compound & symmetry & system & theory & remark & result & experiment \\
\hline
KNa3O2 & #224 & - & PBEsol & doubtful & directionally averaged hole effective mass (harmonic mean) 4.666 m_e & - \\
2H-CuInO2 & P63/mmc & - & PBE & doubtful: the gap is so narrow that the bands may be inverted & directionally averaged hole effective mass (harmonic mean) 2.814 m_e & - \\
lithium gallium diselenide & #122 & - & LDA & - & directionally averaged hole effective mass (harmonic mean) 0.414 m_e; G_VRH 17.66 GPa; Young's modulus E in the Hill approximation 46.59 GPa; elastic constant C11 58.25 GPa; elastic constant C12 29.69 GPa & - \\
HfPtSi & #216 & -1.2% biaxial strain parallel to (001) & GLLB-SC & - & directionally averaged hole effective mass (harmonic mean) 0.421 m_e & - \\
BaPbMo2O8 & #82 & - & revTPSS & - & directionally averaged hole effective mass (harmonic mean) 2.464 m_e & - \\
AlB2N3 & #119 & +1% biaxial (100) strain at constant perpendicular cell length & PBEsol+D3(BJ) & doubtful & directionally averaged hole effective mass (harmonic mean) 0.787 m_e & - \\
β-cristobalite silicon(IV) oxide & #122 & at a pressure of 2 GPa & PBEsol & doubtful & directionally averaged hole effective mass (harmonic mean) 6.316 m_e & - \\
wurtzite cadmium monosulfide & #186 & at a pressure of 6 GPa & PBE & - & directionally averaged hole effective mass (harmonic mean) 0.355 m_e & CdS (P63mc) at ambient pressure: hole mass = 0.8 m_e (300 K) \\